HSE gives Fe₁₀SiGe (C2/m) a density of states within about 0.4 eV of the Fermi level of 0.246 states/eV per atom, a spin polarisation near the Fermi level of -5.70 % and a largest spin moment on one atom of 3.075 μB.
DFT-LDA gives Ca₂Mn₄N₂AsP (Amm2) (remark: not the ground state) a density of states within about 0.4 eV of the Fermi level of 0.639 states/eV per atom, a spin polarisation near the Fermi level of -21.43 % and a largest spin moment on one atom of 1.476 μB.
GGA-PBEsol predicts that MnGaSn (I4mm) ((001) biaxial strain, ε = +1%) has a density of states within about 0.4 eV of the Fermi level of 0.657 states/eV per atom, a highest zone-centre vibration of the computed cell of 209.3 cm⁻¹, a largest spin moment on one atom of 2.636 μB, an energy relative to the unstrained cell of 1.323 meV/atom and a mean in-plane stress, positive in tension of 1.271 GPa.
r²SCAN predicts that CrPtPdCu (F222) has a density of states within about 0.4 eV of the Fermi level of 0.654 states/eV per atom, a spin polarisation near the Fermi level of 51.17 %, a highest zone-centre vibration of the computed cell of 254.7 cm⁻¹ and a largest spin moment on one atom of 3.096 μB.
GGA-PBEsol predicts that Au₂Mn (C2/m) has a density of states within about 0.4 eV of the Fermi level of 0.323 states/eV per atom, a spin polarisation near the Fermi level of -4.71 %, a highest zone-centre vibration of the computed cell of 217.3 cm⁻¹ and a largest spin moment on one atom of 3.861 μB. Experimentally, Au2Mn (tetragonal, I4/mmm) has an ordered moment of 3.04 μB (for Mn, 290 K).
GAM gives YZrPb (P4/nmm) a density of states within about 0.4 eV of the Fermi level of 0.957 states/eV per atom.
GGA-PBEsol predicts that TaPt₄ (I4/m) has a density of states within about 0.4 eV of the Fermi level of 0.980 states/eV per atom.
GGA-PBEsol gives Co3RhAs4 (Pm) a density of states within about 0.4 eV of the Fermi level of 0.550 states/eV per atom, a shear modulus (Hill average) of 81.53 GPa, a Young's modulus (Hill average) of 212.4 GPa, a highest zone-centre vibration of the computed cell of 302.0 cm⁻¹, an energy of mixing from RhAs and CoAs in the Pnma structure of 16.97 meV/atom and a Poisson's ratio (Hill average) of 0.302.
r²SCAN predicts that PdPt₂Sn₄ (Cm) has a density of states within about 0.4 eV of the Fermi level of 0.327 states/eV per atom, a highest zone-centre vibration of the computed cell of 197.1 cm⁻¹ and an energy of mixing from Pd3Sn4 and Pt3Sn4 in the C2/m structure of -13.19 meV/atom.
r²SCAN gives TaNbW₁₀ (P-1) a density of states within about 0.4 eV of the Fermi level of 0.365 states/eV per atom.
SCAN predicts that Ge₃As₄ (P6₃/m) has a density of states within about 0.4 eV of the Fermi level of 0.217 states/eV per atom.
GGA-PBEsol predicts that Y₆Zn₃AlGa₂ (Immm) (+1.2% [001] uniaxial strain) has a density of states within about 0.4 eV of the Fermi level of 0.644 states/eV per atom, an energy relative to the unstrained cell of 1.059 meV/atom and a uniaxial stress, positive in tension of 1.304 GPa.
revTPSS gives AgAl (Pmma) a density of states within about 0.4 eV of the Fermi level of 0.222 states/eV per atom.
TPSS gives TiZn (Pmma) (with the lattice vectors of TiAl) a density of states within about 0.4 eV of the Fermi level of 0.999 states/eV per atom.
r²SCAN+SOC predicts that Zn₃HgSn₈ (Pm-3m) (remark: doubtful) has a density of states within about 0.4 eV of the Fermi level of 0.301 states/eV per atom.
WC gives Y₂AlSi₂ (C2/m) a density of states within about 0.4 eV of the Fermi level of 0.480 states/eV per atom.
r²SCAN gives Sr₂CaFe₃Si₆ (C2/m) a density of states within about 0.4 eV of the Fermi level of 0.651 states/eV per atom.
rev-vdW-DF2 predicts that TaVNb2W2C6 (Amm2) has a density of states within about 0.4 eV of the Fermi level of 0.477 states/eV per atom.
r²SCAN predicts that Ba3Au2Cu2As4 (P-3m1) has a density of states within about 0.4 eV of the Fermi level of 0.420 states/eV per atom.
HISS gives Ru₂Rh₄In₅Ga (I4mm) a density of states within about 0.4 eV of the Fermi level of 0.193 states/eV per atom and an energy of mixing from RuRh2Ga3 and RuRh2In3 in the P4/mmm structure of 23.25 meV/atom.
DFT-LDA gives TiMo3 (Immm) a density of states within about 0.4 eV of the Fermi level of 0.799 states/eV per atom.
PBEsol+D3(BJ) predicts that LuAgCuZn₃ (Amm2) has a density of states within about 0.4 eV of the Fermi level of 0.414 states/eV per atom.
r²SCAN-L gives Nb₅Cr (Cmmm) a density of states within about 0.4 eV of the Fermi level of 1.292 states/eV per atom.
vdW-DF gives Hf₃Nb₅Ru₄ (I4/mmm) (+2% [001] uniaxial strain) a density of states within about 0.4 eV of the Fermi level of 0.815 states/eV per atom.
HSE gives BaSrBi₁₀ (C2/m) a density of states within about 0.4 eV of the Fermi level of 0.443 states/eV per atom and an energy of mixing from BaBi5 and SrBi5 in the Immm structure of -1.119 meV/atom.
AM05 predicts that SrZn2Al2 (Fmmm) has a density of states within about 0.4 eV of the Fermi level of 0.387 states/eV per atom.
GGA-PBEsol predicts that CuMoO₄-III (P-1) ((010) biaxial strain, ε = -3%) (remark: not the ground state; doubtful: two programs disagree under PBEsol) has a density of states within about 0.4 eV of the Fermi level of 0.350 states/eV per atom, a largest spin moment on one atom of 0.000 μB, an energy relative to the unstrained cell of 11.41 meV/atom and a mean in-plane stress, positive in tension of -5.817 GPa.
HSE gives PtCo₂NiGe₂ (Pmm2) (remark: doubtful: the cell isn't fully relaxed) a density of states within about 0.4 eV of the Fermi level of 0.287 states/eV per atom, a spin polarisation near the Fermi level of -4.11 %, a largest spin moment on one atom of 1.903 μB and an energy of mixing from PtNi3Ge2 and PtCo3Ge2 in the P4mm structure of 27.50 meV/atom.
GGA-PBEsol predicts that Zr₄TiV₃As₄ (C2/m) has a density of states within about 0.4 eV of the Fermi level of 0.562 states/eV per atom, a shear modulus (Hill average) of 81.45 GPa, a Young's modulus (Hill average) of 209.7 GPa, a highest zone-centre vibration of the computed cell of 337.9 cm⁻¹, an energy of mixing from ZrTiAs and ZrVAs in the I4/mmm structure of -6.316 meV/atom and a Poisson's ratio (Hill average) of 0.287.
r²SCAN predicts that Ti₇MnGe₄ (C2/m) (+1.6% (001) biaxial strain, out-of-plane dimension fixed) has a density of states within about 0.4 eV of the Fermi level of 0.719 states/eV per atom, an energy relative to the unstrained cell of 9.168 meV/atom and a mean in-plane stress, positive in tension of 5.632 GPa.
rev-vdW-DF2 predicts that Mo₂Sn₂PtS₁₀ (P-3m1) has a density of states within about 0.4 eV of the Fermi level of 0.287 states/eV per atom and a largest spin moment on one atom of 0.000 μB.
DFT-LDA gives Ta₄Nb (P-1) a density of states within about 0.4 eV of the Fermi level of 1.385 states/eV per atom.